Cr2RhPt (I-4m2) by DFT-r2SCAN => PDOS(EF) of chromium 3d orbitals per eV per atom of Cr 1.06, PDOS(EF) of rhodium 4d orbitals per eV per atom of Rh 1.06, PDOS(EF) of platinum 5d orbitals per eV per atom of Pt 0.54